{"compound": "Ti2Nb8Rh", "space_group": "C2/m", "method": "r2SCAN meta-GGA", "real dielectric function ε1(633 nm)": -10, "absorptive part ε2 of the complex permittivity for 633 nm light": 22}
{"compound": "Co2 Y2 Zr1", "space_group": "P4/mbm", "method": "r2SCAN meta-GGA", "maximum spin moment within an atomic sphere [μB]": 1.06, "energy of the most stable non-altermagnetic spin configuration with respect to the most stable altermagnetic one [meV per magnetic atom]": -25}
{"compound": "F8 Pb2 Ru1", "space_group": "C2/m", "method": "r2SCAN meta-GGA", "distance to the convex hull [meV per atom]": 0.0, "energy of cohesion [eV atom⁻¹]": 4.06, "calculated density [g/cc]": 6.21, "formation energy E_f calculated with spin–orbit coupling (SOC) [eV atom⁻¹]": -2.268}
{"compound": "Ba6 Br2 P2 S1", "space_group": "C2/m", "method": "r2SCAN+rVV10", "principal EFG component Vzz at the P site [×10²¹ V/m²]": 1.00, "asymmetry parameter η of the P EFG tensor": 0.26, "principal EFG component Vzz at the S site [×10²¹ V/m²]": 1.04, "asymmetry parameter η of the S EFG tensor": 0.52, "absolute value of eQV_zz/h at the sulfur nucleus [MHz]": 1.75, "highest S NQR frequency [MHz]": 0.913}
{"compound": "F1 O2 Sc1 Sn1", "space_group": "P4mm", "method": "r2SCAN meta-GGA", "distance to the convex hull [meV per atom]": 128, "energy of cohesion [eV atom⁻¹]": 5.65, "calculated density [g/cc]": 4.85, "formation energy E_f calculated with spin–orbit coupling (SOC) [eV atom⁻¹]": -2.873}
{"compound": "AuSn", "space_group": "Pnma", "method": "r2SCAN meta-GGA", "compression modulus [GPa]": 80}
{"compound": "Cu1 Hf4 Ir1", "space_group": "Cmmm", "method": "r2SCAN meta-GGA", "volume per atom [A^3/atom]": 18.6}
{"compound": "F2 O2 Sn3", "space_group": "Pnma", "method": "r2SCAN+rVV10", "calculated density [g/cc]": 5.07}
{"compound": "Ba1 O8 Pd1 S2", "space_group": "C2/m", "method": "r2SCAN meta-GGA", "band gap pressure coefficient [meV/GPa]": -19.9, "computed dE_g/d ln V [eV]": 0.42, "computed aV (lowest direct gap) [eV]": 0.41, "bulk modulus [GPa]": 21.2}
{"compound": "Ca2 Co1 Fe7 O24 Sr6", "space_group": "Cmm2", "method": "r2SCAN+U", "cobalt site moment [μB]": 2.56}
{"compound": "Ga2 Ra1 Se6 Si1", "space_group": "P1", "method": "r2SCAN+rVV10", "dNN(Si–Se) [Å]": 2.27, "dNN(Ga–Se) [Å]": 2.37, "dNN(Ra–Se) [Å]": 3.59}
{"compound": "Hf3 N1", "space_group": "R-3c", "method": "r2SCAN meta-GGA", "occupation n_5d per Hf atom": 2.8, "centre of gravity of the occupied Hf 5d states with respect to the Fermi energy [eV]": -1.87, "occupation n_2p per N atom": 4.1, "centre of gravity of the occupied N 2p states with respect to the Fermi energy [eV]": -5.06}